{"formula": "amorphous InGaZnO4", "case": "O atom (bonded to 3 In and 1 Zn at 2.00 to 2.35 Å), defect-free, quenched sample 2", "xc": "HSE06 on r2SCAN geometries", "remark": "such values missed their lab check; a learned potential made the glass", "quadrupole coupling C_Q of ¹⁷O [MHz]": -1.90}
{"formula": "In-Zn-O in the amorphous phase (In:Zn at. ratio 1:1)", "case": "O atom (bonded to 1 In and 3 Zn at 1.92 to 2.11 Å), defect-free, quenched sample 3", "xc": "DFT (r2SCAN)", "remark": "such values missed their lab check; a learned potential made the glass", "quadrupole coupling C_Q of ¹⁷O [MHz]": 1.72, "field-gradient asymmetry η": 0.13}
{"formula": "amorphous mixed oxide of indium, gallium and zinc in the atomic proportions 10:1:1", "case": "O atom (bonded to 4 In; 3.28 Å from the defect) at an O vacancy holding one H (charge -1; as H on metal; the missing O was bonded to 3 In; nearest metals In at 2.1 Å, In at 2.2 Å, In at 2.4 Å, Ga at 2.9 Å and In at 3.5 Å)", "xc": "DFT (r2SCAN)", "remark": "such values missed their lab check; a learned potential made the glass; it may ionize in a larger cell; metals trap two of the electrons, and in HSE06 such forms are almost never as stable as charge +1; includes a lasting rearrangement of the glass", "quadrupole coupling C_Q of ¹⁷O [MHz]": 3.06, "field-gradient asymmetry η": 0.46}
{"formula": "amorphous mixed oxide of indium, gallium and zinc in the atomic proportions 3:1:1", "case": "O atom (bonded to 3 In and 1 Ga; 3.03 Å from the defect) at interstitial H (charge -1; as H on metal; nearest metals In at 1.8 Å, Zn at 1.9 Å, Ga at 2.7 Å, In at 2.9 Å and In at 3.3 Å)", "xc": "HSE06 on r2SCAN geometries", "remark": "such values missed their lab check; a learned potential made the glass; usually not the lowest form at this charge; the sign means little, as η is near 1", "quadrupole coupling C_Q of ¹⁷O [MHz]": 2.13}
{"formula": "In-Ga-O in the amorphous phase (In:Ga at. ratio 3:1)", "case": "O atom (bonded to 4 In at 2.06 to 2.33 Å), defect-free, quenched sample 2", "xc": "HSE06 on r2SCAN geometries", "remark": "such values missed their lab check; a learned potential made the glass", "quadrupole coupling C_Q of ¹⁷O [MHz]": -3.04}
{"formula": "In2O3 with an amorphous structure", "case": "O atom (bonded to 4 In at 2.14 to 2.25 Å), defect-free, quenched sample 4", "xc": "DFT (r2SCAN)", "remark": "such values missed their lab check; a learned potential made the glass", "quadrupole coupling C_Q of ¹⁷O [MHz]": 2.60, "field-gradient asymmetry η": 0.41}
{"formula": "amorphous mixed oxide of indium, gallium and zinc in the atomic proportions 2:2:1", "case": "O atom (bonded to 1 Ga and 2 Zn at 1.82 to 1.94 Å), defect-free, quenched sample 7", "xc": "LAK on r2SCAN geometries", "remark": "such values missed their lab check; a learned potential made the glass", "quadrupole coupling C_Q of ¹⁷O [MHz]": 4.27}
{"formula": "Ga-Zn-O in the amorphous phase (Ga:Zn at. ratio 1:5)", "case": "O atom (bonded to 1 Ga and 2 Zn; 3.10 Å from the defect) at an O vacancy holding one H (charge +1; as H on metal; the missing O was bonded to 1 Ga and 2 Zn; nearest metals Ga at 1.9 Å, Zn at 2.0 Å, Zn at 2.6 Å, Zn at 2.8 Å and Zn at 2.9 Å)", "xc": "DFT (r2SCAN)", "remark": "such values missed their lab check; a learned potential made the glass; includes a lasting rearrangement of the glass; the sign means little, as η is near 1", "quadrupole coupling C_Q of ¹⁷O [MHz]": -3.86, "field-gradient asymmetry η": 0.92}
{"formula": "amorphous mixed oxide of indium, gallium and zinc in the atomic proportions 1:3:6", "case": "O atom (bonded to 4 Zn; 3.81 Å from the defect) at interstitial H (charge -1; as a hydroxyl; nearest metals Zn at 2.4 Å, Zn at 2.5 Å, Zn at 2.6 Å, Ga at 2.6 Å and Zn at 3.0 Å)", "xc": "LAK on r2SCAN geometries", "remark": "such values missed their lab check; a learned potential made the glass; metals trap two of the electrons, and in HSE06 such forms are almost never as stable as charge +1; includes a lasting rearrangement of the glass", "quadrupole coupling C_Q of ¹⁷O [MHz]": 2.26}
{"formula": "amorphous mixed oxide of indium, gallium and zinc in the atomic proportions 1:1:2", "case": "O atom (bonded to 3 In and 1 Zn; to 2 In and 2 Zn without the defect; 2.08 Å from the defect) at an O vacancy holding one H (charge -1; as H on metal; the missing O was bonded to 1 In, 1 Ga and 2 Zn; nearest metals Zn at 2.0 Å, Ga at 2.0 Å, In at 2.1 Å, Zn at 2.3 Å and Zn at 3.4 Å)", "xc": "HSE06 on r2SCAN geometries", "remark": "such values missed their lab check; a learned potential made the glass; it may ionize in a larger cell; metals trap two of the electrons, and in HSE06 such forms are almost never as stable as charge +1", "quadrupole coupling C_Q of ¹⁷O [MHz]": 1.62}
{"formula": "amorphous mixed oxide of indium, gallium and zinc in the atomic proportions 3:1:2", "case": "O atom (bonded to 1 In, 1 Ga and 1 Zn at 1.89 to 2.10 Å) (the lower in coupling of 2 such), defect-free, quenched sample 5", "xc": "r2SCAN with semicore states", "remark": "such values missed their lab check; a learned potential made the glass", "quadrupole coupling C_Q of ¹⁷O [MHz]": -4.24}
{"formula": "amorphous Ga2O3", "case": "O atom (bonded to 3 Ga at 1.81 to 1.88 Å), defect-free, quenched sample 2", "xc": "LAK on r2SCAN geometries", "remark": "such values missed their lab check; a learned potential made the glass", "quadrupole coupling C_Q of ¹⁷O [MHz]": 4.77}
{"formula": "amorphous In-Ga-Zn oxide (In:Ga:Zn = 2:1:1)", "case": "O atom (bonded to 1 In and 3 Zn; 3.29 Å from the defect) at interstitial H (charge -1; as a hydroxyl; nearest metals Zn at 2.5 Å, Zn at 2.6 Å, In at 2.6 Å, In at 2.8 Å and Ga at 2.8 Å)", "xc": "DFT (r2SCAN)", "remark": "such values missed their lab check; a learned potential made the glass; metals trap two of the electrons, and in HSE06 such forms are almost never as stable as charge +1; includes a lasting rearrangement of the glass", "quadrupole coupling C_Q of ¹⁷O [MHz]": -2.20, "field-gradient asymmetry η": 0.39}
{"formula": "amorphous Ga-Zn oxide (Ga:Zn = 1:1)", "case": "O atom (bonded to 2 Ga and 1 Zn at 1.83 to 1.96 Å), defect-free, quenched sample 1", "xc": "r2SCAN with semicore states", "remark": "such values missed their lab check; a learned potential made the glass", "quadrupole coupling C_Q of ¹⁷O [MHz]": 5.29}
{"formula": "In-Ga-O in the amorphous phase (In:Ga at. ratio 1:2)", "case": "O atom (bonded to 1 In and 2 Ga; 3.94 Å from the defect) at an O vacancy holding one H (charge -1; as H on metal; the missing O was bonded to 1 In and 3 Ga; nearest metals In at 2.0 Å, Ga at 2.1 Å, Ga at 2.2 Å, Ga at 2.4 Å and Ga at 3.2 Å)", "xc": "LAK on r2SCAN geometries", "remark": "such values missed their lab check; a learned potential made the glass; metals trap two of the electrons, and in HSE06 such forms are almost never as stable as charge +1", "quadrupole coupling C_Q of ¹⁷O [MHz]": 2.98}
{"formula": "amorphous mixed oxide of indium, gallium and zinc in the atomic proportions 1:2:1", "case": "O atom (bonded to 3 Ga; 3.00 Å from the defect) at an O vacancy holding two H (charge +2; as one H on metal and a hydroxyl; the missing O was bonded to 1 In, 2 Ga and 1 Zn; nearest metals Zn at 1.8 Å, In at 2.0 Å, Ga at 2.4 Å, Ga at 2.8 Å and Ga at 3.2 Å)", "xc": "LAK on r2SCAN geometries", "remark": "such values missed their lab check; a learned potential made the glass; includes a lasting rearrangement of the glass", "quadrupole coupling C_Q of ¹⁷O [MHz]": 4.08}
{"formula": "amorphous In-Ga-Zn oxide (In:Ga:Zn = 4:2:3)", "case": "O atom (bonded to 3 In and 1 Ga; 2.78 Å from the defect) at an O vacancy holding one H (charge +1; as H on metal; the missing O was bonded to 3 In and 1 Zn; nearest metals In at 2.1 Å, In at 2.3 Å, Zn at 2.3 Å, In at 2.4 Å and Zn at 3.2 Å)", "xc": "HSE06 on r2SCAN geometries", "remark": "such values missed their lab check; a learned potential made the glass", "quadrupole coupling C_Q of ¹⁷O [MHz]": 2.06}
{"formula": "amorphous In-Ga-Zn oxide (In:Ga:Zn = 1:3:2)", "case": "O atom (bonded to 2 In and 2 Zn; 2.86 Å from the defect) at an O vacancy holding one H (charge -1; as H on metal; the missing O was bonded to 1 In, 1 Ga and 1 Zn; nearest metals Zn at 1.8 Å, In at 2.3 Å, Ga at 2.8 Å, Zn at 3.2 Å and Ga at 3.5 Å)", "xc": "LAK on r2SCAN geometries", "remark": "such values missed their lab check; a learned potential made the glass; metals trap two of the electrons, and in HSE06 such forms are almost never as stable as charge +1; includes a lasting rearrangement of the glass", "quadrupole coupling C_Q of ¹⁷O [MHz]": 3.15}
{"formula": "amorphous mixed oxide of indium, gallium and zinc in the atomic proportions 5:1:6", "case": "O atom (neighbours Zn at 2.12 Å (which has 4 O), In at 2.13 Å (5 O), In at 2.16 Å (5 O), Zn at 2.17 Å (5 O); 2.27 Å from the defect) at an O vacancy (charge +2; the missing O was bonded to 1 In and 3 Zn; nearest metals Zn at 2.0 Å, In at 2.3 Å, Zn at 2.4 Å, Zn at 2.5 Å and In at 3.6 Å)", "xc": "HSE06 on r2SCAN geometries", "remark": "such values missed their lab check; a learned potential made the glass", "quadrupole coupling C_Q of ¹⁷O [MHz]": -2.84, "field-gradient asymmetry η": 0.47}
{"formula": "In-Ga-O in the amorphous phase (In:Ga at. ratio 2:1)", "case": "O atom (neighbours Ga at 1.89 Å (which has 4 O), Ga at 1.93 Å (4 O), In at 2.17 Å (5 O), In at 2.56 Å (5 O); 1.69 Å from the defect) at an O vacancy (charge +2; the missing O was bonded to 3 In and 1 Ga; nearest metals In at 2.1 Å, Ga at 2.1 Å, In at 2.4 Å, In at 2.7 Å and Ga at 3.1 Å)", "xc": "DFT (r2SCAN)", "remark": "such values missed their lab check; a learned potential made the glass", "quadrupole coupling C_Q of ¹⁷O [MHz]": 3.34, "field-gradient asymmetry η": 0.32}
{"formula": "In-Zn-O in the amorphous phase (In:Zn at. ratio 1:3)", "case": "O atom (bonded to 4 Zn; 3.44 Å from the defect) at interstitial H (charge +1; as a hydroxyl; nearest metals Zn at 2.2 Å, Zn at 2.3 Å, In at 2.7 Å, In at 2.8 Å and Zn at 2.9 Å)", "xc": "HSE06 on r2SCAN geometries", "remark": "such values missed their lab check; a learned potential made the glass", "quadrupole coupling C_Q of ¹⁷O [MHz]": 1.96}
{"formula": "amorphous mixed oxide of indium, gallium and zinc in the atomic proportions 5:1:3", "case": "O atom (bonded to 1 In, 1 Ga and 2 Zn at 1.88 to 2.48 Å), defect-free, quenched sample 4", "xc": "r2SCAN with semicore states", "remark": "such values missed their lab check; a learned potential made the glass", "quadrupole coupling C_Q of ¹⁷O [MHz]": -1.47}
{"formula": "In-Ga-O in the amorphous phase (In:Ga at. ratio 1:1)", "case": "O atom (bonded to 3 In and 1 Ga at 2.08 to 2.16 Å), defect-free, quenched sample 2", "xc": "LAK on r2SCAN geometries", "remark": "such values missed their lab check; a learned potential made the glass", "quadrupole coupling C_Q of ¹⁷O [MHz]": 2.26}
{"formula": "Ga-Zn-O in the amorphous phase (Ga:Zn at. ratio 5:1)", "case": "O atom (bonded to 3 Ga; 3.59 Å from the defect) at an O vacancy (charge 0; the missing O was bonded to 3 Ga; nearest metals Ga at 1.4 Å, Ga at 1.5 Å, Ga at 2.1 Å, Ga at 3.2 Å and Ga at 3.3 Å)", "xc": "LAK on r2SCAN geometries", "remark": "such values missed their lab check; a learned potential made the glass", "quadrupole coupling C_Q of ¹⁷O [MHz]": 6.01}